First-principles data

HSE06 + one-dimensional multiphonon theory gives interstitial O in α-Al2O3 (R-3c) (total magnetic moment 1 μB for q = -1 and 0 μB for q = -2) (remark: one charge is never the lowest (negative U); from an extrapolated curve; other routes probably dominate; depends on where the coupling is taken; such values missed their lab check badly, and real capture can be far faster) a hole-capture cross section of the -2 charge state at 300 K, direct multiphonon process of 5.1e-15 cm², a hole-capture cross section of the -2 charge state at 150 K, direct multiphonon process of 6.2e-15 cm², a hole-capture cross section of the -2 charge state at 450 K, direct multiphonon process of 6.3e-15 cm², a direct multiphonon rate coefficient for hole capture at T = 300 K into the defect with initial charge q = -2 of 4.1e-08 cm³/s and a local Arrhenius activation energy of the cross-section for capturing a hole at charge -2, near 300 K of 0.01 eV.